Computed values

Q: What does r2SCAN+U give for MnCr2TeO8 [Cmmm, no. 65] (at 300 K)?
A: The phonon frequency below which 50% of the heat is carried for a grain size of 100 nm is 150 1/cm and the phonon frequency below which 90% of the heat is carried for a grain size of 100 nm is 330 1/cm.

Q: What does r2SCAN+rVV10 give for YBiTe3 [R3m, no. 160] (at 600 K)?
A: The phonon frequency below which 50% of the heat is carried for a grain size of 100 nm is 34 1/cm and the phonon frequency below which 90% of the heat is carried for a grain size of 100 nm is 73 1/cm.

Q: What does r2SCAN+rVV10 give for KPrSiSe4 [P21, no. 4] (at 300 K)?
A: The phonon frequency below which 50% of the heat is carried for a grain size of 100 nm is 31 1/cm and the phonon frequency below which 90% of the heat is carried for a grain size of 100 nm is 135 1/cm.

Q: What does r2SCAN+rVV10 give for ScPSe4 [C2/m, no. 12] (at 300 K)?
A: The phonon frequency below which 50% of the heat is carried for a grain size of 100 nm is 43 1/cm and the phonon frequency below which 90% of the heat is carried for a grain size of 100 nm is 135 1/cm.

Q: What does r²SCAN give for SrB2O4 [P21/c, no. 14] (at 300 K)?
A: The phonon frequency below which 50% of the heat is carried for a grain size of 100 nm is 109 1/cm and the phonon frequency below which 90% of the heat is carried for a grain size of 100 nm is 517 1/cm.

Q: What does r²SCAN give for CdAl4As4Se [R3m, no. 160] (at 600 K)?
A: The phonon frequency below which 50% of the heat is carried for a grain size of 100 nm is 92 1/cm and the phonon frequency below which 90% of the heat is carried for a grain size of 100 nm is 140 1/cm.

Q: What does r²SCAN give for Zr2FePdBi2 [I-42d, no. 122] (at 300 K)?
A: The phonon frequency below which 50% of the heat is carried for a grain size of 100 nm is 59 1/cm and the phonon frequency below which 90% of the heat is carried for a grain size of 100 nm is 110 1/cm.

Q: What does r2SCAN+U give for LiFePO4 [Cmcm] (at 600 K)?
A: The phonon frequency below which 50% of the heat is carried for a grain size of 100 nm is 104 1/cm and the phonon frequency below which 90% of the heat is carried for a grain size of 100 nm is 278 1/cm.

Q: What does r2SCAN+rVV10 give for PtAu2F8 [P-1, no. 2] (at 300 K)?
A: The phonon frequency below which 50% of the heat is carried for a grain size of 100 nm is 43 1/cm and the phonon frequency below which 90% of the heat is carried for a grain size of 100 nm is 151 1/cm.

Task: estimate the r2SCAN+rVV10 result for Sr2Ca3As4 [P21/c] (at 300 K).
Answer: phonon frequency below which 50% of the heat is carried for a grain size of 100 nm 51 1/cm and phonon frequency below which 90% of the heat is carried for a grain size of 100 nm 133 1/cm

Task: estimate the r2SCAN+rVV10 result for GeTeSe [C2/m] (at 300 K).
Answer: phonon frequency below which 50% of the heat is carried for a grain size of 100 nm 60 1/cm and phonon frequency below which 90% of the heat is carried for a grain size of 100 nm 104 1/cm

Task: estimate the r2SCAN+rVV10 result for BaSr2S3 [Immm, no. 71] (at 600 K).
Answer: phonon frequency below which 50% of the heat is carried for a grain size of 100 nm 67 1/cm and phonon frequency below which 90% of the heat is carried for a grain size of 100 nm 133 1/cm

Q: What does r²SCAN give for AlAsO4 [P3121, no. 152] (at 300 K)?
A: The phonon frequency below which 50% of the heat is carried for a grain size of 100 nm is 70 1/cm and the phonon frequency below which 90% of the heat is carried for a grain size of 100 nm is 252 1/cm.

Task: estimate the r²SCAN result for BaSiO3 [R-3m, no. 166] (at 300 K).
Answer: phonon frequency below which 50% of the heat is carried for a grain size of 100 nm 79 1/cm and phonon frequency below which 90% of the heat is carried for a grain size of 100 nm 288 1/cm

Q: What does r2SCAN+U give for NiCo2SiO4 [Cm, no. 8] (at 600 K)?
A: The phonon frequency below which 50% of the heat is carried for a grain size of 100 nm is 71 1/cm and the phonon frequency below which 90% of the heat is carried for a grain size of 100 nm is 165 1/cm.

Q: What does r2SCAN+U give for CsFeMo2O8 [P-3, no. 147] (at 300 K)?
A: The phonon frequency below which 50% of the heat is carried for a grain size of 100 nm is 69 1/cm and the phonon frequency below which 90% of the heat is carried for a grain size of 100 nm is 325 1/cm.

Task: estimate the r2SCAN+rVV10 result for Sn2Se3S [Pm, no. 6] (at 300 K).
Answer: phonon frequency below which 50% of the heat is carried for a grain size of 100 nm 64 1/cm and phonon frequency below which 90% of the heat is carried for a grain size of 100 nm 111 1/cm

Task: estimate the r2SCAN+U result for MnIn2SnO6 [R3, no. 146] (at 300 K).
Answer: phonon frequency below which 50% of the heat is carried for a grain size of 100 nm 81 1/cm and phonon frequency below which 90% of the heat is carried for a grain size of 100 nm 184 1/cm

Q: What does r2SCAN+rVV10 give for AgCu2TaSe4 [P-42m] (at 300 K)?
A: The phonon frequency below which 50% of the heat is carried for a grain size of 100 nm is 34 1/cm and the phonon frequency below which 90% of the heat is carried for a grain size of 100 nm is 63 1/cm.

Task: estimate the r²SCAN result for Nb4Co5Bi5 [I-4, no. 82] (at 600 K).
Answer: phonon frequency below which 50% of the heat is carried for a grain size of 100 nm 52 1/cm and phonon frequency below which 90% of the heat is carried for a grain size of 100 nm 115 1/cm

Q: What does r²SCAN give for Sn5O2(PO4)2 [P-1, no. 2] (at 300 K)?
A: The phonon frequency below which 50% of the heat is carried for a grain size of 100 nm is 29 1/cm and the phonon frequency below which 90% of the heat is carried for a grain size of 100 nm is 190 1/cm.

Q: What does r²SCAN give for LaAl3(BO3)4 [R32, no. 155] (at 600 K)?
A: The phonon frequency below which 50% of the heat is carried for a grain size of 100 nm is 128 1/cm and the phonon frequency below which 90% of the heat is carried for a grain size of 100 nm is 351 1/cm.

Q: What does r2SCAN+rVV10 give for Ba3PtS2 [Immm, no. 71] (at 300 K)?
A: The phonon frequency below which 50% of the heat is carried for a grain size of 100 nm is 48 1/cm and the phonon frequency below which 90% of the heat is carried for a grain size of 100 nm is 102 1/cm.

Q: What does r²SCAN give for CuRuF6 [P-1] (at 600 K)?
A: The phonon frequency below which 50% of the heat is carried for a grain size of 100 nm is 66 1/cm and the phonon frequency below which 90% of the heat is carried for a grain size of 100 nm is 258 1/cm.